Compound & Space group & Case & Functional & Result \\
\hline
Hf2PdZnGe2 & Pmc21, No. 26 & Au atom occupying a Zn lattice site, 1 in 4 & r²SCAN+SOC & density of states within about 0.4 eV of the Fermi energy 0.448 states/eV per atom \\
TaTi2O6 & P42/mnm, No. 136 & - & PBEsol+SOC & density of states within about 0.4 eV of the Fermi energy 0.468 states/eV per atom; largest local magnetic moment (spin contribution) 0.386 Bohr magnetons; magnitude of the largest atomic orbital magnetic moment 0.023 Bohr magnetons \\
Pd8AuSn2 & Immm, No. 71 & neutral Pd-site vacancy (next to 2 Au, 8 Pd and 2 Sn), 33-atom cell & r2SCAN & average outward displacement of the defect's nearest neighbors -0.035 Å; largest host-atom relaxation distance 0.077 Å \\
Ta7NbN8 & C2, No. 5 & O atom occupying a N lattice site (site 4 of 4), 1 in 24 & r2SCAN & ΔE_sub -0.7 eV \\